## monoclinic ZnSrSb3 (No. 11)
r²SCAN results
volume: 28.8 Å³ per atom

## monoclinic CrSi3 (No. 13)
r²SCAN results
density: 4.01 g/cm3
signed distance to the hull of all other phases (positive above): 101 meV/atom
cohesive energy: 4.47 eV/atom
DOS(E_F): 0.05 per eV per atom

## MnPd2Au2 (C2/m), double counting: fixed, bands: r2scan, kelvin: 600
r2SCAN+DMFT at 600 K with a fixed double counting results
share of the density of states projected onto magnetic ions at the poorer gap edge in dynamical mean-field theory (0 if there is no gap or a wide band sets it): 0.00 %
average long-lived magnetic moment of the Mn atoms from DMFT: 4.05 μ_B

## hexagonal Nb3ScO6 (No. 189)
HSE results
calculated band gap: 1.49 eV

## monoclinic W2ScGe (No. 12)
r²SCAN results
volume: 17.7 Å³ per atom

## cubic AgCaSe2 (No. 227)
r²SCAN results
largest local moment: 0.19 μ_B
μ_0M: 0.08 T
absolute spin polarisation at the Fermi level: 62 %
energy of the lowest non-ferromagnetic order relative to the ferromagnetic state: 10 meV per magnetic atom

## triclinic Cu3BaPSe5 (No. 1)
r²SCAN results
net magnetic moment μ: 0.00 μB per atom

## triclinic Bi2Sb3P3 (No. 2)
r2SCAN+rVV10 results
formation energy from the elements: 0.04 eV/atom